HISS + transition-state theory with r2SCAN prefactors predicts that interstitial H in amorphous In-Ga-Zn oxide (In:Ga:Zn = 5:1:6) (162-atom sample no. 3) (remark: a learned potential made the glass; the activation energy is too high, to judge by measurements) has a log10 of the defect diffusivity in cm²/s, charge +1, 100 °C of -17.2, a log10 of the defect diffusivity in cm²/s, charge +1, 200 °C of -13.9 and a log10 of the defect diffusivity in cm²/s, charge +1, 300 °C of -11.8.
TASK predicts that a single germanium vacancy near the boundary between SiO$_{2}$ and (001) Si$_{0.5}$Ge$_{0.5}$ pseudomorphically strained to silicon (6.4 Å into the Si0.5Ge0.5 from interface 1, at a site bonded to 2 Ge + 2 Si) (remark: one site in one model; a nearby site is lower; a lower state of another sort isn't counted; the same calculation in HSE06 missed its lab check) has an effective electron correlation energy, U_eff, of the defect in charge state 0 of 0.62 eV, an effective electron correlation energy, U_eff, of the defect in charge state -1 of 0.34 eV and an effective electron correlation energy, U_eff, of the defect in charge state -2 of 0.54 eV.
DFT (r2SCAN) gives rutile GeO$_{2}$ (P42/mnm) doped with Hf on 2.08% of the Ge sites (7.5×10²⁰ cm⁻³) (periodic array of neutral dopants, at the undoped r2SCAN lattice, no spin-orbit coupling) (remark: not checked against measurements) a mean position above E$_{v}$ of the Hf d level in the conduction band of 4.82 eV, a lower edge of the Hf d level in the conduction band relative to the VBM of 4.76 eV, an upper edge of the hafnium d resonance in the conduction band with respect to the valence-band maximum of 5.00 eV, an electron filling of the hafnium d level resonant with the conduction band of 0.0 % and a Hf character of the Hf d level in the conduction band of 42 %.
DFT (PBEsol) predicts that Au at the symmetric Σ7 [$\bar{1}$11] tilt grain boundary on the (321) plane in bcc Mo (one solute atom per 0.93 nm²) (remark: only its sign in r2SCAN was checked against measurements) has a Rice-Wang change in cleavage work per impurity atom (negative when embrittling), impurity at its minimum-energy site on either cleaved surface of -1.11 eV.